Simulation summary

the breakup of surface-bound CH2OH into an adsorbed CHOH fragment and one hydrogen adatom on the scandium/silicon-terminated (010) face of ScSi (c the shortest axis, b the longest) was studied in RPBE//rev-vdW-DF2 (remark: not checked against measurements), where its ΔE of reaction with adsorbates at infinite separation equals 0.82 eV.
B replacing P (BP) in zinc-blende GaP (1×10²⁰ cm⁻³ of defects in the -2 charge state, neglecting phonon-carrier scattering) was studied in PBEsol (partly with r2SCAN force constants) + T-matrix and Boltzmann transport (remark: the same calculation in r2SCAN missed its lab check on dopants that give free carriers), where its lattice thermal conductivity κ_L at 300 K in the mass-only approximation for defect scattering equals 89.6 W m-1 K-1.
Within RPBE, N in the Σ5 (001) twist grain boundary of FCC Ir (Γ = 1/0.74 atoms/nm²) (remark: only its sign in r2SCAN was checked against measurements) is found to have an effect of solute on work of separation, per solute atom, Rice-Wang (positive = cohesion-enhancing, negative = embrittling), without solute rearrangement to other surface sites of -2.12 eV.
Within HSE06-D3(BJ)//r2SCAN+rVV10 with a CCSD(T) cluster correction, the etch step (*Ge)2SiCl2 + Cl(g) → (*Ge)SiCl3 + *Ge• (Cl• breaking the Si-Ge back bond, from the Si side; once the site has reacted with 1 Cl2; Ge in place of two of the site's Si neighbours) on Cl-terminated Si(100)-(2×1), one Cl per dimer atom (surface unit cell of 1.18 nm²) (remark: not checked against measurements; includes the strain of a crowded layer; without the halogen atom's spin-orbit coupling) is found to have an adsorption energy before reaction (negative if bound) of -0.22 eV.